{"formula": "an extra Na atom in amorphous Ta2N", "case": "relaxed from the largest voids, mean over sites", "xc": "RPBE on r2SCAN geometries", "remark": "not checked against measurements; a learned potential made the glass; the glass settled further at some sites; an estimate, as the glass settled further at some sites", "solution energy relative to bulk Na [eV]": 1.77}
{"formula": "TaC", "sg": "Fm-3m", "case": "iron dopant on a tantalum site, chemical potentials bounded by the elemental phases or spontaneous vacancy formation, competing compounds not considered", "xc": "optB86b-vdW on r2SCAN geometries", "remark": "not checked against measurements", "heat of solution of bulk iron at the Ta-rich limit [eV]": 2.20, "heat of solution of bulk iron at the C-rich limit [eV]": 1.60}
{"formula": "V2N", "sg": "P-31m", "case": "cadmium dopant on a nitrogen site, most favorable crystallographically distinct site", "xc": "r2SCAN", "remark": "not checked against measurements", "solution energy of Cd relative to bulk Cd and N2 [eV]": 9.60}
{"formula": "Ru", "sg": "P63/mmc", "case": "interstitial sulfur, most favorable position, S 6-fold coordinated by Ru, with respect to S in gaseous S2", "xc": "r2SCAN+rVV10 on rescaled r2SCAN geometries", "remark": "not checked against measurements; the small cell strains the interstitial, raising its energy", "solution energy without ZPE correction [eV]": 3.30, "dissolution energy with r2SCAN zero-point correction [eV]": 3.36}
{"formula": "NbC", "sg": "Fm-3m", "case": "palladium dopant on a niobium site", "xc": "RPBE on r2SCAN geometries", "remark": "not checked against measurements; the ideal crystal is unstable in this method", "solution energy of Pd relative to bulk Pd and bulk Nb [eV]": 4.47}
{"formula": "single interstitial Rh atom in a-GeS2", "case": "charge +3, Fermi level at the gap centre, ⟨lowest-energy site⟩ averaged over the simulation cells", "xc": "PBEsol on r2SCAN geometries", "remark": "not checked against measurements; a learned potential made the glass; the guest binds to a flaw of the glass in some cells; charge or spin leaves the guest in some cells; an electronic state is unsure; the glass settled further in some cells", "solution energy relative to bulk Rh [eV]": 2.45, "solution energy with a gas-phase Rh atom as reference [eV]": -4.23}
{"formula": "WN", "sg": "Pm-3m", "case": "interstitial osmium", "xc": "RPBE on r2SCAN geometries", "remark": "not checked against measurements; a lower, disordered structure isn't counted; a lower resting form isn't counted; it pushes an atom of W off its site", "solution energy of Os relative to bulk Os [eV]": 2.53}
{"formula": "single interstitial Co atom in a-Sc2O3", "case": "charge state q = 0, lowest-energy site per supercell, averaged over supercells", "xc": "DD-PBE0 on r2SCAN geometries", "remark": "not checked against measurements; a learned potential made the glass", "solution energy with a gas-phase Co atom as reference [eV]": -1.37}
{"formula": "non-crystalline MgAl2O4", "case": "one triplet O2 molecule, lowest-energy site in one cell, centered 1.63 Å from the nearest atom of the pristine glass, shortest contact O–Mg 2.37 Å", "xc": "rev-vdW-DF2 on r2SCAN+rVV10 geometries", "remark": "not checked against measurements; a learned potential made the glass; bonds of the glass change; the search can miss sites where the gas takes an electron or reacts", "solution energy (relative to the free gas, negative if bound) [eV]": 0.72}
{"formula": "Nb2N", "sg": "P-31m", "case": "platinum dopant on a nitrogen site, most stable of the symmetry-inequivalent sites, chemical-potential limits from the pure elements or the onset of spontaneous vacancies, other compounds neglected", "xc": "RPBE on r2SCAN geometries", "remark": "not checked against measurements", "heat of solution of bulk platinum at the Nb-rich limit [eV]": 3.61, "heat of solution of bulk platinum at the N-rich limit [eV]": 6.05}
{"formula": "AlSc", "sg": "Pm-3m", "case": "gallium dopant on an aluminum site", "xc": "r2SCAN", "remark": "not checked against measurements", "solution energy of Ga relative to bulk Ga and bulk Al [eV]": -0.26}
{"formula": "Ni3Si", "sg": "Pm-3m", "case": "interstitial sodium", "xc": "PBEsol on r2SCAN geometries", "remark": "not checked against measurements; it pushes an atom of Ni off its site", "solution energy of Na relative to bulk Na [eV]": 6.27}
{"formula": "AlV2C", "sg": "P63/mmc", "case": "silver dopant on a vanadium site", "xc": "optB86b-vdW on r2SCAN geometries", "remark": "not checked against measurements", "solution energy of Ag relative to bulk Ag and bulk V [eV]": 3.49}
{"formula": "Ta2N", "sg": "P-31m", "case": "bound Br–vacancy pair, with the vacancy on the N site,, lowest-energy N site, Br coordinated by 6 Ta and 3 N, vacancy formation energy included, Br from HBr releasing H2, N referenced to the pure element", "xc": "r2SCAN+rVV10 on rescaled r2SCAN geometries", "remark": "not checked against measurements", "solution energy without ZPE correction [eV]": 9.17, "dissolution energy with r2SCAN zero-point correction [eV]": 9.19}
{"formula": "an extra Sn atom in amorphous HfO2", "case": "charge 0, mean over cells' lowest sites", "xc": "r2SCAN", "remark": "not checked against measurements; a learned potential made the glass; the glass settled further in some cells", "solution energy relative to bulk Sn [eV]": 2.45, "solution energy with a gas-phase Sn atom as reference [eV]": -0.68}
{"formula": "a-SiO2 with one OH per six Si and one extra Ag atom", "case": "charge state q = 0, lowest-energy site per supercell, averaged over supercells", "xc": "DD-PBE0 on r2SCAN geometries", "remark": "not checked against measurements; the glass is a bond-switching model; the glass settled further in some cells", "solution energy with a gas-phase Ag atom as reference [eV]": 0.15}
{"formula": "single interstitial Ga atom in a-TiSi", "case": "inserted into the largest voids, then relaxed, average over sites", "xc": "r2SCAN", "remark": "not checked against measurements; a learned potential made the glass", "solution energy relative to bulk Ga [eV]": 0.60}
{"formula": "Ta4N5", "sg": "I4/m", "case": "Ir on Ta's site, rich limits set by the pure elements or spontaneous vacancies, ignoring other compounds", "xc": "RPBE on r2SCAN geometries", "remark": "not checked against measurements", "heat of solution of bulk iridium at the Ta-rich limit [eV]": 5.16, "heat of solution of bulk iridium at the N-rich limit [eV]": 3.39}
{"formula": "RuSi", "sg": "Pm-3m", "case": "tin dopant on a ruthenium site, chemical potentials bounded by the elemental phases or spontaneous vacancy formation, competing compounds not considered", "xc": "r2SCAN", "remark": "not checked against measurements; may not be converged with the cell's size", "heat of solution of bulk tin at the Ru-rich limit [eV]": 5.32, "heat of solution of bulk tin at the Si-rich limit [eV]": 5.05}
{"formula": "single interstitial Ir atom in a-Y2Si2O7", "case": "charge -1, Fermi level at the gap centre, ⟨lowest-energy site⟩ averaged over the simulation cells", "xc": "r2SCAN", "remark": "not checked against measurements; a learned potential made the glass; the glass settled further in some cells", "solution energy relative to bulk Ir [eV]": 4.47, "solution energy with a gas-phase Ir atom as reference [eV]": -2.63}
{"formula": "Al2Pt", "sg": "Fm-3m", "case": "bound Br–vacancy pair, with the vacancy on the Pt site,, Br neighboring 8 Al, incl. Pt vacancy formation, μ_Br from HBr with H2 as product, μ_Pt from pure Pt", "xc": "PBEsol on rescaled r2SCAN geometries", "remark": "not checked against measurements", "solution energy without ZPE correction [eV]": 2.79, "dissolution energy with r2SCAN zero-point correction [eV]": 2.77}
{"formula": "Al3Ti", "sg": "I4/mmm", "case": "scandium dopant on a titanium site, chemical potentials bounded by the elemental phases or spontaneous vacancy formation, competing compounds not considered", "xc": "RPBE on r2SCAN geometries", "remark": "not checked against measurements", "heat of solution of bulk scandium at the Ti-rich limit [eV]": 0.31, "heat of solution of bulk scandium at the Al-rich limit [eV]": -1.25}
{"formula": "Mo3Al", "sg": "Pm-3n", "case": "Be on Mo's site, rich limits set by the pure elements or spontaneous vacancies, ignoring other compounds", "xc": "RPBE on r2SCAN geometries", "remark": "not checked against measurements", "heat of solution of bulk beryllium at the Mo-rich limit [eV]": 1.59, "heat of solution of bulk beryllium at the Al-rich limit [eV]": 1.28}
{"formula": "Nb4N3", "sg": "I4/mmm", "case": "rhenium dopant on a niobium site, most favorable crystallographically distinct site", "xc": "RPBE on r2SCAN geometries", "remark": "not checked against measurements", "solution energy of Re relative to bulk Re and bulk Nb [eV]": 2.09}